Q: What does DFT-PBEsol give for RhZn2In (I-4m2)?
A: The bulk modulus is 137 GPa.

Task: estimate the DFT-PBEsol result for CsClF6 (R-3) (ε_biax = -1.6% in the (0001) plane).
Answer: lowest optical phonon at the zone centre (negative if imaginary) 50.93 cm⁻¹, mean electronic relative permittivity 2.478, long-wavelength refractive index (mean over directions) 1.574 and birefringence (extraordinary less ordinary index) 0.014